Formula & Case & Method & Remark & Maxwell-averaged electron ionisation rate coefficient ⟨σv⟩ at Te = 2 eV [m³/s] & Maxwell-averaged electron ionisation rate coefficient ⟨σv⟩ at Te = 3 eV [m³/s] & Maxwell-averaged electron ionisation rate coefficient ⟨σv⟩ at Te = 5 eV [m³/s] & Maxwell-averaged electron ionisation rate coefficient ⟨σv⟩ at Te = 10 eV [m³/s] \\
\hline
gaseous WCl5(PMe3) & name: pentachloro(trimethylphosphine)tungsten & binary-encounter-Bethe (BEB) theory on Hartree-Fock orbitals with an ωB97M-V threshold & not checked against measurements; its ionization threshold is unsure; Hartree-Fock's electronic state may differ from DFT's & 5.6e-16 & 5e-15 & 3.6e-14 & 2e-13 \\
gaseous HNEtMe & name: ethylmethylamine & binary-encounter-Bethe (BEB) theory on Hartree-Fock orbitals with an ωB97M-V threshold & not checked against measurements & 2.7e-16 & 2e-15 & 1.3e-14 & 7e-14 \\
gaseous InMe2(AsH3) & name: (arsine)dimethylindium & binary-encounter-Bethe (BEB) theory on Hartree-Fock orbitals with an ωB97M-V threshold & not checked against measurements & 1.5e-15 & 6.9e-15 & 3.1e-14 & 1.3e-13 \\
gaseous Te(SH) & name: (sulfanyl)tellurium & binary-encounter-Bethe (BEB) theory on Hartree-Fock orbitals with an ωB97M-V threshold & not checked against measurements & 6.7e-16 & 4.2e-15 & 2.1e-14 & 8.7e-14 \\
gaseous ICl2 & name: iodine dichloride & binary-encounter-Bethe (BEB) theory on Hartree-Fock orbitals with an ωB97M-V threshold & not checked against measurements; its ionization threshold is unsure & 2.3e-16 & 2.2e-15 & 1.5e-14 & 8e-14 \\
gaseous AuMe(PH3) & name: methyl(phosphine)gold & binary-encounter-Bethe (BEB) theory on Hartree-Fock orbitals with an ωB97M-V threshold & not checked against measurements; Hartree-Fock's electronic state may differ from DFT's & 4.7e-16 & 3.4e-15 & 2e-14 & 1e-13 \\
gaseous SiMe2(SiMe3) & name: dimethyl(trimethylsilyl)silicon & binary-encounter-Bethe (BEB) theory on Hartree-Fock orbitals with an ωB97M-V threshold & not checked against measurements & 1.1e-15 & 6.3e-15 & 3.4e-14 & 1.6e-13 \\
gaseous OsBr2 & name: osmium dibromide & binary-encounter-Bethe (BEB) theory on Hartree-Fock orbitals with an ωB97M-V threshold & not checked against measurements; Hartree-Fock's electronic state may differ from DFT's & 3.5e-16 & 3e-15 & 2e-14 & 9.6e-14 \\